DFT results

compound & space group & system & functional & average DOS within approximately ±0.4 eV of the Fermi level [states/eV per atom] \\
\hline
YScB4 & P6/mmm & neutral C interstitial, 24-atom cell & LDA & 0.291 \\
PtPd₃Se₈ & C2/m, #12 & neutral vacancy on the palladium sublattice (VPd) (site 1 of 2), 36-atom cell & v2-sregTM & 0.366 \\
CaRuBi₂O₈ & P2/m, #10 & neutral vacancy on the oxygen sublattice (VO) (site 1 of 3), 24-atom cell & HSE06 & 0.286 \\
Sc3In2Se6 & C2/m & - & LDA & 0.259 \\